First-principles data

According to rev-vdW-DF2, W(CH3)Br* on W(110) has a d_max(C-H) within the adsorbate of 1.15 angstrom.